Calculations on NiO3Sb (space group P4mm, #99) (keeping the SbMnO3 lattice) with DFT (LDA) yield a N(E) within ~0.4 eV of E_F of 0.523 states/eV per atom and a max. atomic spin moment m_s of 0.760 Bohr magnetons.
With DFT (LDA), we obtain for CIn2O (space group R-3m, #166) (remark: doubtful) a N(E) within ~0.4 eV of E_F of 0.184 states/eV per atom.
With PBE+D3(BJ), we obtain for NbS8V2W (space group P-6m2, #187) (ISPIN = 1) (remark: doubtful) a N(E) within ~0.4 eV of E_F of 0.554 states/eV per atom.
With DFT (r2SCAN), we obtain for Ba2LaCu2VO8 (space group P4/mmm) (remark: doubtful) a N(E) within ~0.4 eV of E_F of 0.158 states/eV per atom.
Calculations on Co4Fe2MnNi5 (space group Pmmm, #47) with r2SCAN+rVV10 yield a N(E) within ~0.4 eV of E_F of 0.678 states/eV per atom, a spin polarization P close to the Fermi level of -52.33 % and a max. atomic spin moment m_s of 3.198 Bohr magnetons.
With RPBE, we obtain for W3ReS8 (space group P-6m2) (at 1.5 GPa) a N(E) within ~0.4 eV of E_F of 0.244 states/eV per atom.
Calculations on NbSe8W3 (space group Imm2, #44) (-3% [001] uniaxial strain) with PBE+D3(BJ) (remark: doubtful) yield a N(E) within ~0.4 eV of E_F of 0.279 states/eV per atom.
Calculations on MgZn4CuO6 (space group P3m1) with DFT (PBE) yield a N(E) within ~0.4 eV of E_F of 0.243 states/eV per atom, a spin polarization P close to the Fermi level of -32.78 % and a max. atomic spin moment m_s of 0.310 Bohr magnetons.
With DFT (PBE), we obtain for NbO8Ti2W (space group Imm2, #44) (+2% [010] uniaxial strain) a N(E) within ~0.4 eV of E_F of 0.576 states/eV per atom, an E_strain of 4.789 meV/atom and a uniaxial stress σ (positive in tension) of 6.968 GPa.
Calculations on MnFe2Ni9 (space group P4/mmm) (+1% biaxial strain in the (001) plane, other dimensions held) with WC yield a N(E) within ~0.4 eV of E_F of 0.793 states/eV per atom, a spin polarization P close to the Fermi level of -37.23 % and a max. atomic spin moment m_s of 3.331 Bohr magnetons.
With DFT (PBEsol), we obtain for B2InN2Sb (space group Cm, #8) a N(E) within ~0.4 eV of E_F of 0.133 states/eV per atom.
Calculations on Ir6MoTi5 (space group Pm, #6) ((010) plane strained biaxially by +1.5%, remaining dimensions unchanged) with DFT (PBEsol) yield a N(E) within ~0.4 eV of E_F of 0.730 states/eV per atom, an E_strain of 10.66 meV/atom and a mean in-plane stress (negative in compression) of 7.456 GPa.
With DFT (r2SCAN), we obtain for HfO4W (space group Pc, #7) (+2% [001] uniaxial strain) a N(E) within ~0.4 eV of E_F of 0.331 states/eV per atom.
With DFT (PBEsol), we obtain for C6Ta5Ti (space group Cmmm, #65) (-1.5% [100] uniaxial strain) (remark: doubtful) a N(E) within ~0.4 eV of E_F of 0.300 states/eV per atom.
With rev-vdW-DF2, we obtain for Ge4PbSi4Sn3 (space group Cm, #8) a N(E) within ~0.4 eV of E_F of 0.065 states/eV per atom.
With LDA+SOC, we obtain for Fe3GaC (space group Pm-3m) (no spin) a N(E) within ~0.4 eV of E_F of 1.335 states/eV per atom.
Calculations on AgInNi (space group P3m1, #156) (keeping the NiCuIn lattice) with DFT (PBE) yield a N(E) within ~0.4 eV of E_F of 0.451 states/eV per atom.
Calculations on SeSn4Te7 (space group P3m1, #156) with DFT (r2SCAN) yield a N(E) within ~0.4 eV of E_F of 0.501 states/eV per atom.
Calculations on WReSe4 (space group P21/m) (at 6 GPa) with r2SCAN+rVV10 yield a N(E) within ~0.4 eV of E_F of 0.282 states/eV per atom.
With DFT (r2SCAN), we obtain for Au5Pd3Sn8 (space group P-3m1, #164) (+0.75% (0001) biaxial strain) a N(E) within ~0.4 eV of E_F of 0.369 states/eV per atom, an E_strain of 1.116 meV/atom and a mean in-plane stress (negative in compression) of 1.050 GPa.
Calculations on CoPdSi4 (space group R-3m, #166) (-3% [0001] uniaxial strain) with rSCAN (remark: doubtful: the average over energy may be far from the value at the Fermi level itself, and can even change the other way) yield a N(E) within ~0.4 eV of E_F of 0.203 states/eV per atom.
Calculations on AgSe (space group Fm-3m, #225) with SCAN yield a N(E) within ~0.4 eV of E_F of 0.468 states/eV per atom.
With DFT (PBEsol), we obtain for AsNi2P (space group Amm2, #38) (under uniaxial strain of +4.5% in the [010] direction, other dimensions fixed) a N(E) within ~0.4 eV of E_F of 0.586 states/eV per atom, an E_strain of 18.52 meV/atom and a uniaxial stress σ (positive in tension) of 9.869 GPa.
Calculations on Hf5N6Zr (space group P2/m, #10) with DFT (LDA) yield a N(E) within ~0.4 eV of E_F of 0.291 states/eV per atom.